1. monoclinic hafnium(IV) oxide (P21/c), hydrogen interstitial adjacent to lanthanum substituting for hafnium, total magnetic moment 1 μB for q = +1 and 0 μB for q = 0, metastable configuration at q = 0: hybrid DFT (HSE06) (remark: the host also self-traps holes; such energies were too low in their lab check) vertical valence-band-to-defect transition energy, initial charge +1 2.12 eV